Simulation summary

Crystal & Symmetry & Case & Functional & Remark & Surface formation energy [J/m2] \\
\hline
(110)-oriented W$_3$Nb$_5$ surface & P4/mmm & 9.1 Å thick film & PET-OMat-S (machine-learned potential) & - & 2.5 \\
(110)-oriented V$_2$Ca$_2$O$_7$ surface & C2/m & 11.2 Å thick film & MACE-MPA-0 (machine-learned potential) & - & 0.5 \\
(0001)-oriented Nb$_3$Se$_4$ surface & P6$_3$/m & 6.9 Å thick film & DFT-r2SCAN & - & 1.0 \\
TaAu5 & Amm2 & (010) surface, 8.4 Å film & DFT-HSE06 & doubtful: it includes the strain energy of another functional's geometry & 1.2 \\
(11$\bar{2}$0)-oriented Sc$_2$N surface & P6$_3$mc & 8.0 Å thick film & DFT-r2SCAN & doubtful: the cells may differ in a second way, such as a distortion that only some of them made, so their differences needn't come from the stated change & 1.7 \\
Ni3Ag3Sn2 & R-3m & (11-20) surface, 6.5 Å film & r2SCAN+rVV10 & doubtful: it includes the strain energy of another functional's geometry & 1.3 \\
(100)-oriented GaNi$_2$La$_2$ surface & C2/c & 13.6 Å thick film & PET-OMat-S (machine-learned potential) & - & 0.8 \\
(100)-oriented Al$_3$As$_2$Sb surface & Pmn2$_1$ & 12.4 Å thick film & rVV10 & doubtful: it includes the strain energy of another functional's geometry & 0.8 \\